wurtzite CdS (P63mc, No. 186), Cd_i defect, Δμ at the growth limit of lowest defect ΔHf by r²SCAN+rVV10 with HSE06 band edges (remark: further charges may be stable) -> formation energy at the VBM for charge state +2 -1.48 eV, formation energy at the VBM for charge state +1 0.33 eV, formation energy at the VBM for charge state 0 2.33 eV
PdIn (Pm-3m, No. 221), (100) face, top layer half a plane of In, then Pd by DFT (r2SCAN) -> vacuum work function 4.0 eV
H-type La2Si2O7, V_O defect, lattice site 2i, frac. coords [0.06, 0.98, 0.15] by r²SCAN with HSE06 band edges (remark: further charges may be stable) -> zero-phonon line for electron capture in charge state +1 3.45 eV, Franck–Condon relaxation energy on electron trapping by the +1 charge state 1.39 eV, average vibrational quantum for electron capture by a centre of charge +1 67 meV, lower limit on the Huang–Rhys factor for electron capture by a center of charge +1 20.9, classical barrier for electron capture by multiphonon emission at a center of charge +1 0.76 eV, emission maximum assuming radiative electron capture by a center of charge +1 2.06 eV
wurtzite AlN, Au_Al defect by hybrid DFT (HSE06) -> zero-phonon line for electron capture in charge state -1 2.81 eV, Franck–Condon relaxation energy on electron trapping by the -1 charge state 0.69 eV, average vibrational quantum for electron capture by a centre of charge -1 73 meV, lower limit on the Huang–Rhys factor for electron capture by a center of charge -1 9.4, classical barrier for electron capture by multiphonon emission at a center of charge -1 1.62 eV, emission maximum assuming radiative electron capture by a center of charge -1 2.12 eV
InCrO4F (C2/m, No. 12), (001) face, top layer F, then InO2 by DFT (r2SCAN) -> calculated E_gap at the surface 2.59 eV
Sc5Ag4Zn (P4/mmm, No. 123), (100) face, top layer Zn (out of Ag4Zn), then 5 Sc and, on the other side, top layer 4 Ag (out of Ag4Zn), then 5 Sc by DFT (r2SCAN) -> average surface formation energy 1.51 J/m^2, isotropic part of the mean tensile surface stress 1.1 N/m
stibnite Sb2S3 (Pnma), Al on Sb's site, site 4c at 0.35 0.25 0.97 by r²SCAN+rVV10 with HSE06 band edges (remark: further charges may be stable) -> ZPL position for hole capture by a center of charge -2 1.32 eV, Franck–Condon relaxation energy on hole trapping by the -2 charge state 0.68 eV, average vibrational quantum for hole capture by a center of charge -2 13 meV, lower-bound estimate of the Huang–Rhys parameter S for hole trapping in charge state -2 54.1, classical barrier for nonradiative hole capture in charge state -2 0.15 eV, PL peak position for radiative hole capture by the -2 charge state 0.64 eV
MgZnTe (Mg content 88.9%) (F-43m, No. 216), random solid solution by r²SCAN+rVV10 -> mean nearest-neighbour Mg–Te distance 2.79 Å, mean nearest-neighbour Zn–Te distance 2.66 Å